DFT results

Cs2LiIrBr6 (space group P-3m1); DFT (LDA); mean electron effective mass: 1.18 electron masses
Mg2Al2Se3Te2 (space group P-3m1), nanosheet, 1 layer; r2SCAN+D4; mean electron effective mass: 0.27 electron masses
Ca4AlGa3As4O4 (space group Cm); DFT-HSE06; mean electron effective mass: 0.29 electron masses
ordered Si0.25Ge0.75C (space group Cm); DFT-r2SCAN; mean electron effective mass: 0.57 electron masses
KScSeTe (space group R3m); DFT-PBEsol; mean electron effective mass: 0.61 electron masses
LaY2Ga3N6 (space group C2); SOGGA; mean electron effective mass: 0.62 electron masses
Na2CdSiSe2S2 (space group C2); HSEsol; mean electron effective mass: 0.24 electron masses
RaBi2O6 (space group C2/m); DFT-PBEsol; mean electron effective mass: 0.38 electron masses
KNaCa2Br6 (space group R3); DFT-PBEsol; mean electron effective mass: 0.34 electron masses
InGa5PAs5 (space group P1); DFT-r2SCAN; mean electron effective mass: 0.06 electron masses
CuCoS2 (space group R-3m); TM; mean electron effective mass: 0.48 electron masses
AgZnGaS3 (space group Cm); DFT (LDA); mean electron effective mass: 0.12 electron masses
Ba2PN3 (space group P-1); EV93; mean electron effective mass: 0.69 electron masses
CaYAgS3 (space group P2_1/m); DFT-r2SCAN; mean electron effective mass: 0.55 electron masses
Al3PAsSb (space group C2221); TASK; mean electron effective mass: 0.31 electron masses
SbAs5S3Se6 (space group Cm); rev-vdW-DF2 (remark: doubtful: the gap is so narrow that the bands may be inverted); mean electron effective mass: 0.12 electron masses
BeZnCd2SeTe3 (space group Cm); HISS; mean electron effective mass: 0.17 electron masses
HfMo2O8 (space group P-3m1); MS0; mean electron effective mass: 0.91 electron masses
MgPdO3 (space group R-3); DFT-HSE06; mean electron effective mass: 1.67 electron masses
LiCrBr4 (space group P2/m), nanosheet, 3 layers; r2SCAN+rVV10; mean electron effective mass: 1.06 electron masses
InGaAlP3 (space group Cc); r2SCAN+D3(BJ) (remark: doubtful); mean electron effective mass: 0.36 electron masses
ZrP2O6F2 (space group P-3m1); rVV10 (remark: doubtful); mean electron effective mass: 1.08 electron masses
In2AlAs2Sb (space group Cm); TASK; mean electron effective mass: 0.08 electron masses
K2Sb2STeSe2 (space group P1); DFT-PBEsol; mean electron effective mass: 0.18 electron masses